DFT results

transition-state theory on HSE06-D3(BJ)//r²SCAN+rVV10 run on amorphous SiO2 with 4.1 F per nm², etch step (*O)2SiF2 + CF3(g) → (*O)SiF2(CF3) + *O• (CF3• breaking the Si-O back bond, from the Si side), at a site with one Si that starts bonded to F at 1.56, F at 1.58, O at 1.60 and O at 1.61 Å, whose 1.61 Å bond breaks, 1.45 nm² cell (remark: this method missed its lab check on barriers; a lower path may exist; one patch of a glass that a learned potential made; one site of one small amorphous model; semilocal DFT tends to lower or remove radicals' barriers; the surface is metastable, as it has a lower form) finished: log10 of the rate constant of crossing the barrier in s⁻¹ (from the adsorbed state, 25 °C) = -37.2, log10 of the rate constant of crossing the barrier in s⁻¹ (from the adsorbed state, 250 °C) = -16.1